DFT results

compound & case & method & remark & quadrupole coupling C_Q of ¹⁷O [MHz] \\
\hline
amorphous InGaZnO$_4$ generated with a cooling rate of 270 K/ps & O atom (bonded to 2 In and 2 Ga; 2.54 Å from the defect) at an O vacancy holding one H (charge +1; as H on metal; the missing O was bonded to 2 In and 2 Ga; nearest metals Ga at 1.9 Å, In at 2.2 Å, Ga at 2.6 Å, In at 2.8 Å and In at 3.5 Å) & LAK on r2SCAN geometries & such values missed their lab check; a learned potential made the glass & 1.64 \\